[transition-state theory on optB88-vdW//r²SCAN+rVV10] clean W(110) surface, HfCl4 adsorbed on a full inhibitor layer of butanal (bound by butanal → C4H7O* + ½ H2; 4.0 per nm²), less one molecule per cell,, 1.48 nm² cell (remark: not checked against measurements; with estimated vibrations): kB T² d ln k_des/dT for molecular desorption at 250 °C = 2.00 eV, base-10 logarithm of the rate constant for desorption of the intact molecule in s⁻¹ at 150 °C = -5.6, base-10 logarithm of the rate constant for desorption of the intact molecule in s⁻¹ at 250 °C = -1.0, base-10 logarithm of the rate constant for desorption of the intact molecule in s⁻¹ at 350 °C = 2.1
[rev-vdW-DF2//r²SCAN+rVV10] amorphous SiO2 surface bearing 4.1 OH groups per nm², reaction iPrOH → OiPr* + H* (by O-H scission, opening one of the surface's Si-O bonds; iPrOH = isopropanol), 1.45 nm² cell (remark: r2SCAN+rVV10 missed its lab check on barriers; a higher saddle may lie on the way; a lower path may exist; one patch of a glass that a learned potential made; the slab has a lower form): surface reaction barrier starting from the adsorbed state = 1.41 eV, ΔE‡ relative to the separated reactants = 0.36 eV